DFT results

According to PBEsol on rescaled r2SCAN geometries, a free-standing 0.42 nm thick (01-12) film of Pt2Al3 (P-3m1) (6 atomic layers) (remark: not checked against measurements) has a per-atom excess energy E_exc vs. bulk (0 K) of 0.765 eV/atom and an energy relative to bulk, normalised to the nominal surface area (T = 0 K) of 1.63 J/m^2.
At the RPBE on rescaled r2SCAN geometries level, an isolated [0001] nanowire with a diameter of 1.22 nm, made of Al3Cu2 (P-3m1) (modeled as a periodic Al24Cu16 cell of 40 atoms) (remark: not checked against measurements) shows a per-atom excess energy E_exc vs. bulk (0 K) of 0.311 eV/atom and an energy relative to bulk, normalised to the nominal surface area (T = 0 K) of 1.01 J/m^2.
At the RPBE on rescaled r2SCAN geometries level, an isolated [001] nanowire with a diameter of 1.3 nm, made of hafnium disilicide (Cmcm) (modeled as a periodic Hf10Si20 cell of 30 atoms) (remark: not checked against measurements) shows a per-atom excess energy E_exc vs. bulk (0 K) of 0.501 eV/atom and an energy relative to bulk, normalised to the nominal surface area (T = 0 K) of 1.58 J/m^2.